TiNbSi4 (Pmma) was studied in GGA-PBEsol, where its volume equals 14.3 A^3/atom.